First-principles data

compound & system & functional & remark & result \\
\hline
gas-phase formation of GeH3SiH3 and SiH4 from GeH4 and Si2H6 by silylation & - & transition-state theory with Eckart tunneling on CCSD(T)//ωB97X-D3(BJ) & not checked against measurements; its basis overbinds saddles with such heavy atoms, so the barrier is probably too low & log10 of the high-pressure-limit rate constant (cm³ molecule⁻¹ s⁻¹) at 100 °C -55.4; log10 of the high-pressure-limit rate constant (cm³ molecule⁻¹ s⁻¹) at 200 °C -46.2; log10 of the high-pressure-limit rate constant (cm³ molecule⁻¹ s⁻¹) at 300 °C -40.2; log10 of the high-pressure-limit rate constant (cm³ molecule⁻¹ s⁻¹) at 400 °C -36.0 \\
self-trapped hole center in the peroxide configuration (q = +2) in amorphous In-Ga-Zn oxide (5:1:3 cation ratio) & - & HISS & a learned potential made the glass; not checked against measurements, and a related check on crystals missed & (+2/0) transition level standard deviation over sites at the upper edge of the valence band 0.12 eV; site-to-site spread (1σ) in the +2/0 transition level above Ev for sites at the top of the valence band 0.16 eV \\
reaction [Cu(C2H3N3)(H2O)5]²⁺ + C2H3N3 ⇌ [Cu(C2H3N3)2(H2O)3]²⁺ + 2 H2O in aqueous solution & ligand, in any protonation state: 1,2,4-triazole & PBE0-D3(BJ)/SMD//B3LYP-D4 with no outer waters & the same calculation in ωB97M-V/SMD missed its lab check; the method's mean absolute error on like measurements is 8.8 log units & log10 of the association constant at 25 °C 3.3 \\
H/Pd(111) with 7.6 H atoms nm⁻² adsorbed on the originally clean surface & reaction H(g) → H(surface), in-plane supercell area: 0.79 nm2 & RPBE//r²SCAN+rVV10 & r2SCAN+rVV10 missed its lab check; its electronic state is in doubt; r2SCAN+rVV10's magnetism here may be an artefact & mean reaction energy between zero coverage and this coverage -2.63 eV \\
bare α-Al2O3 (0001) substrate & surface Al atom (bonded to 5 O; 1.5 Å below the adsorbate-free surface's top heavy atom; one of 2 alike) beside reacted SiHCl3 (split into Cl2HSi (on Al and O) and Cl (on Al)), coverage 0.73 × 10¹⁴ cm⁻² & r²SCAN on r²SCAN+rVV10 geometries & other products may be lower & atoms-in-molecules (AIM) charge on Al in the ground state 2.50 e; net Bader charge of the core-ionized aluminum atom, core-hole charge included 2.96 e \\
rocksalt-structured AlN with substitutional Ge (6.25% of cation sites) and charge-compensating cation vacancies (2.08% of cation sites) & unstressed, disorder represented by a single Al44Ge3N48 quasirandom cell & HSE06 on r²SCAN+rVV10 geometries & this method missed its lab check & calculated energy band gap (counting any defect levels) 4.61 eV \\
gas-phase reaction GaEt3 → GaHEt2 + C2H4 & - & ωB97M(2)//PBE0-D3(BJ) & not checked against measurements & molar enthalpy of reaction, Δ_rH_m, at 298 K 112.5 kJ mol⁻¹ \\
Si46N32C26H28 model of a-SiCN:H at 21 at% H & reaction Si-H + NH3 → Si-NH2 + H2 of one molecule with one Si-H bond, at a 1.48 Å scissile bond chosen as representative, where the attacked silicon has 1 H, 1 N and 2 C ligands and the leaving hydrogen binds 1 Si & rev-vdW-DF2 on r²SCAN+rVV10 geometries & not checked against measurements; the glass is a bond-switching model; this glass's gap and easiest reactions may be those of defects & pre-reaction complex (PRC) formation energy from the free gas molecule and the empty glass host -0.34 eV \\